adsorbed P atom on the Cu(111) surface, most favorable site, 2.0 P atoms nm⁻²; rev-vdW-DF2; maximum atomic displacement d_max in the host: 0.09 Å; energy penalty for host lattice deformation: 0.07 eV
TS for inward diffusion of C at Ru(10-10), 1.4 carbon atoms nm⁻², on the path linking the energetically preferred shallow (≤ 2.15 Å) and deeper (2.15–4.3 Å) subsurface positions; rev-vdW-DF2; maximum atomic displacement d_max in the host: 0.43 Å; energy penalty for host lattice deformation: 2.02 eV
atomic H on the Rh(111) surface, the most weakly bound atom of an adsorbed layer of 14.2 H atoms/nm² (8 per cell), with the others left on the surface, most stable site; rev-vdW-DF2; largest atomic displacement in the host lattice caused by all the cell's hydrogen atoms together: 0.06 Å; H-induced host strain energy (supercell total for all H atoms): 0.10 eV
subsurface interstitial N under the W(110) surface, the most weakly bound atom of an adsorbed layer of 5.3 N atoms/nm² (3 per cell), with the others left on the surface, most stable site 2.15 to 4.3 Å deep; rev-vdW-DF2; largest atomic displacement in the host lattice caused by all the cell's nitrogen atoms together: 0.51 Å; N-induced host strain energy (supercell total for all N atoms): 2.41 eV
subsurface interstitial H under the Co/Si-terminated CoSi(100) surface, the most weakly bound atom of an adsorbed layer of 10.3 H atoms/nm² (8 per cell), with the others left on the surface, most stable site up to 2.15 Å deep; rev-vdW-DF2 (remark: metastable, as a structure with two adatoms bonded lies lower); largest atomic displacement in the host lattice caused by all the cell's hydrogen atoms together: 0.14 Å; H-induced host strain energy (supercell total for all H atoms): 0.42 eV
interstitial fluorine just below the Ni/Si-terminated (111) surface of NiSi, axes b < a < c, 1.3 F atoms/nm², most stable site up to 2.15 Å deep; rev-vdW-DF2 (remark: a host atom moved far off its site; metastable, as a structure with a displaced host atom lies lower); maximum atomic displacement d_max in the host: 1.49 Å; energy penalty for host lattice deformation: 1.96 eV
transition state for diffusion of B into the stepped Mo(321) surface, B coverage 1.8 × 10¹⁴ cm⁻², lowest-energy adsorption site ↔ lowest-energy subsurface site no deeper than 2.15 Å; rev-vdW-DF2; maximum atomic displacement d_max in the host: 0.73 Å; energy penalty for host lattice deformation: 2.69 eV
TS for inward diffusion of H at Pd(111), 1.7 hydrogen atoms nm⁻², on the path linking the energetically preferred shallow (≤ 2.15 Å) and deeper (2.15–4.3 Å) subsurface positions; rev-vdW-DF2; maximum atomic displacement d_max in the host: 0.10 Å; energy penalty for host lattice deformation: 0.16 eV
transition state for diffusion of O into the Al-terminated γ-TiAl(110) surface, indices of the four-atom cell, the most weakly bound atom of an adsorbed layer of 4.4 O atoms/nm² (3 per cell), with the others left on the surface, between its most stable site up to 2.15 Å deep and that 2.15 to 5 Å deep; rev-vdW-DF2; largest atomic displacement in the host lattice caused by all the cell's oxygen atoms together: 0.59 Å; O-induced host strain energy (supercell total for all O atoms): 1.21 eV
interstitial nitrogen just below the Al/Ir-terminated (110) surface of IrAl, 2.0 N/nm², most stable site at a depth of 2.15–4.3 Å; rev-vdW-DF2 (remark: a whole plane shifted sideways, so it may depend on the slab's size); maximum atomic displacement d_max in the host: 0.62 Å; energy penalty for host lattice deformation: 1.91 eV
transition state for diffusion of S into the Al-terminated θ-CuAl2(001) surface, 1.4 S atoms/nm², between its most stable site on the surface and that 2.15 to 5 Å deep; rev-vdW-DF2; maximum atomic displacement d_max in the host: 1.13 Å; energy penalty for host lattice deformation: 2.45 eV
transition state for diffusion of H into the Ru/Si-terminated CsCl-type RuSi(110) surface, H coverage 1.4 × 10¹⁴ cm⁻², lowest-energy adsorption site ↔ lowest-energy subsurface site no deeper than 2.15 Å; rev-vdW-DF2; maximum atomic displacement d_max in the host: 0.42 Å; energy penalty for host lattice deformation: 0.44 eV
adsorbed B atom on the Ta(110) surface, most favorable site, 1.6 B atoms nm⁻²; rev-vdW-DF2; maximum atomic displacement d_max in the host: 0.32 Å; energy penalty for host lattice deformation: 0.55 eV
subsurface interstitial P under the Al(111) surface, 2.0 P atoms/nm², most stable site 2.15 to 4.3 Å deep; rev-vdW-DF2 (remark: a host atom moved far off its site; metastable, as a structure with a displaced host atom lies lower); maximum atomic displacement d_max in the host: 1.43 Å; energy penalty for host lattice deformation: 1.74 eV
atomic hydrogen incorporated interstitially just below the Al-terminated (110) facet of Al3Ta, hydrogen overlayer of 10.0 atoms/nm² (7 per cell), most loosely bound atom at its most stable interstitial site within a depth of 2.15 Å, others left adsorbed; rev-vdW-DF2; largest atomic displacement in the host lattice caused by all the cell's hydrogen atoms together: 0.26 Å; H-induced host strain energy (supercell total for all H atoms): 0.60 eV
hydrogen interstitial in the subsurface region of Ir(111), 9 H adatoms per cell (15.5 nm⁻²), the most weakly bound one moved to its preferred site between 2.15 and 4.3 Å deep while the rest remain adsorbed; rev-vdW-DF2; largest atomic displacement in the host lattice caused by all the cell's hydrogen atoms together: 0.12 Å; H-induced host strain energy (supercell total for all H atoms): 0.37 eV
subsurface interstitial Cl under the Si-terminated NiSi2(111) surface, 2.0 Cl atoms/nm², most stable site 2.58 to 5.16 Å deep; rev-vdW-DF2 (remark: a whole plane shifted sideways, so it may depend on the slab's size); maximum atomic displacement d_max in the host: 0.76 Å; energy penalty for host lattice deformation: 4.04 eV
atomic O on the Si-terminated C54-TiSi2(111) surface, axes a < b < c, 1.5 O atoms/nm², most stable site; rev-vdW-DF2 (remark: the clean surface is partly reconstructed); maximum atomic displacement d_max in the host: 0.55 Å; energy penalty for host lattice deformation: 0.37 eV
adsorbed C atom on CoAl(110) with mixed Al–Co termination, most favorable site, 1.5 C atoms nm⁻²; rev-vdW-DF2; maximum atomic displacement d_max in the host: 0.27 Å; energy penalty for host lattice deformation: 0.47 eV
interstitial fluorine just below the Al/Ni-terminated (110) surface of NiAl, 1.4 F/nm², most stable site at a depth of 2.15–4.3 Å; rev-vdW-DF2; maximum atomic displacement d_max in the host: 0.54 Å; energy penalty for host lattice deformation: 1.77 eV
interstitial fluorine just below the Al/Sc-terminated (111) surface of Al3Sc, 4 F adatoms per cell (4.6 nm⁻²), the most weakly bound one moved to its preferred site between 2.15 and 4.3 Å deep while the rest remain adsorbed; rev-vdW-DF2; largest atomic displacement in the host lattice caused by all the cell's fluorine atoms together: 0.36 Å; F-induced host strain energy (supercell total for all F atoms): 1.45 eV
subsurface interstitial O under the Si-terminated MnP-type RhSi(011) surface, axes b < a < c, 1.3 O atoms/nm², most stable site up to 2.15 Å deep; rev-vdW-DF2; maximum atomic displacement d_max in the host: 0.67 Å; energy penalty for host lattice deformation: 2.04 eV
atomic oxygen incorporated interstitially just below the Si-terminated (10-12) facet of NbSi2, 1.0 O/nm², most stable site at a depth of 2.15–4.3 Å; rev-vdW-DF2; maximum atomic displacement d_max in the host: 0.66 Å; energy penalty for host lattice deformation: 0.86 eV
atomic O on the Si-terminated CoSi2(111) surface, the most weakly bound atom of an adsorbed layer of 10.1 O atoms/nm² (5 per cell), with the others left on the surface, most stable site; rev-vdW-DF2 (remark: the layer reconstructs the surface, and other reconstructions may be lower; metastable, as a structure with a displaced host atom lies lower); largest atomic displacement in the host lattice caused by all the cell's oxygen atoms together: 2.38 Å; O-induced host strain energy (supercell total for all O atoms): 3.68 eV
adsorbed N atom on the Pt(111) surface, most favorable site, 2.1 N atoms nm⁻²; rev-vdW-DF2; maximum atomic displacement d_max in the host: 0.14 Å; energy penalty for host lattice deformation: 0.22 eV
the transition state for diffusion of H into the Si-terminated IrSi(011) surface, axes b < a < c, 1.3 H atoms/nm², between its most stable site on the surface and that up to 2.15 Å deep; rev-vdW-DF2; maximum atomic displacement d_max in the host: 0.63 Å; energy penalty for host lattice deformation: 0.72 eV
TS for inward diffusion of O at Si-terminated Mo3Si(110), the most weakly bound atom of an adsorbed layer of 4.4 O atoms/nm² (3 per cell), with the others left on the surface, between its most stable site up to 2.15 Å deep and that 2.15 to 4.3 Å deep; rev-vdW-DF2; largest atomic displacement in the host lattice caused by all the cell's oxygen atoms together: 0.47 Å; O-induced host strain energy (supercell total for all O atoms): 1.79 eV